Simulation summary

MnAlW2O8 [Pc, monoclinic]
functional: hybrid DFT (HSE06)
theoretical smallest direct gap: 1.49 eV

(N2H6)(C2O2N8) [P-1, triclinic]
functional: hybrid DFT (HSE06)
theoretical smallest direct gap: 4.49 eV
theoretical band gap including spin-orbit coupling: 4.40 eV

MgIn2S4 [P4122]
functional: hybrid DFT (HSE06)
theoretical smallest direct gap: 2.17 eV
theoretical band gap including spin-orbit coupling: 2.05 eV

Mn4OF6 [P63mc]
functional: hybrid DFT (HSE06)
theoretical smallest direct gap: 4.10 eV

C8H8I2NO2Rh [P-1]
functional: r²SCAN+rVV10
theoretical smallest direct gap: 2.54 eV
theoretical band gap including spin-orbit coupling: 2.40 eV

AgAlSnS4 [Imma, orthorhombic]
functional: GW (G0W0@r²SCAN)
theoretical smallest direct gap: 1.54 eV
spectral weight of the quasiparticle peak at the VBM: 0.76
quasiparticle renormalization factor Z at the CBM: 0.79
theoretical band gap including spin-orbit coupling: 1.50 eV
theoretical lowest direct bandgap including spin-orbit interaction: 1.53 eV

BiMnO4 [I4_1/amd, tetragonal]
functional: hybrid DFT (HSE06)
theoretical smallest direct gap: 0.67 eV

Ba2GaWO6 [R-3m, rhombohedral]
functional: hybrid DFT (HSE06)
theoretical smallest direct gap: 1.24 eV

β′-LZP
functional: hybrid DFT (HSE06)
theoretical smallest direct gap: 6.29 eV
theoretical band gap including spin-orbit coupling: 6.29 eV

ZnMnSiO4 [Cmcm]
functional: hybrid DFT (HSE06)
theoretical smallest direct gap: 3.38 eV

Rb2UBr6 [P21/c]
functional: hybrid DFT (HSE06)
theoretical smallest direct gap: 3.12 eV

NaCaF4 [C2/m]
functional: hybrid DFT (HSE06)
theoretical smallest direct gap: 2.69 eV

ErZn3P3 [P6_3/mmc, hexagonal]
functional: hybrid DFT (HSE06)
remark: 4f levels left out
theoretical smallest direct gap: 2.03 eV

Na3AcO3 [Pm-3m, cubic]
functional: hybrid DFT (HSE06)
theoretical smallest direct gap: 1.72 eV
theoretical band gap including spin-orbit coupling: 1.28 eV
theoretical lowest direct bandgap including spin-orbit interaction: 1.28 eV

CuInTiS3 [P2_1/m, monoclinic]
functional: hybrid DFT (HSE06)
theoretical smallest direct gap: 0.65 eV
theoretical band gap including spin-orbit coupling: 0.53 eV
theoretical lowest direct bandgap including spin-orbit interaction: 0.65 eV

dilithium naphthalenedicarboxylate [P2_1/c, monoclinic]
functional: r²SCAN+rVV10
theoretical smallest direct gap: 2.66 eV

GaAlF4 [C2/m, monoclinic]
functional: hybrid DFT (HSE06)
theoretical smallest direct gap: 4.77 eV
theoretical band gap including spin-orbit coupling: 4.48 eV

RhSbTe [Pca2_1, orthorhombic]
functional: hybrid DFT (HSE06)
theoretical smallest direct gap: 0.89 eV
theoretical band gap including spin-orbit coupling: 0.63 eV
theoretical lowest direct bandgap including spin-orbit interaction: 0.83 eV

Mg3Mn5O4(BO3)4 [P1, triclinic]
functional: hybrid DFT (HSE06)
theoretical smallest direct gap: 2.18 eV

Cd3In2F8 [C2/m]
functional: hybrid DFT (HSE06)
theoretical smallest direct gap: 2.69 eV
theoretical band gap including spin-orbit coupling: 2.49 eV

YAg5Te4 [Immm]
functional: hybrid DFT (HSE06)
theoretical smallest direct gap: 0.73 eV
theoretical band gap including spin-orbit coupling: 0.62 eV
theoretical lowest direct bandgap including spin-orbit interaction: 0.62 eV

USbSe4 [C2/m, monoclinic]
functional: r²SCAN+rVV10
theoretical smallest direct gap: 0.69 eV
theoretical band gap including spin-orbit coupling: 0.42 eV

K2Zn(NH2)4 [P-1]
functional: hybrid DFT (HSE06)
theoretical smallest direct gap: 3.53 eV
theoretical band gap including spin-orbit coupling: 3.53 eV

Rb2AgAlSb2 [Ibam, orthorhombic]
functional: r²SCAN+rVV10
theoretical smallest direct gap: 0.53 eV
theoretical band gap including spin-orbit coupling: 0.39 eV